First-principles data

We ran r²SCAN+rVV10 on chromium osmium sulfide (Cr<sub>3</sub>OsS<sub>4</sub>) [P-1, #2] (remark: doubtful: it includes the strain energy of another functional's geometry) and found that its formation energy is -0.41 eV per atom.